Computed values

Task: estimate the PET-OMat-S (machine-learned potential) result for CrTa₃ (space group P4/mmm) (biaxially strained by +2% in the (100) plane, cell otherwise fixed) (remark: without LO-TO splitting).
Answer: highest-frequency Γ mode without LO–TO splitting 234 cm-1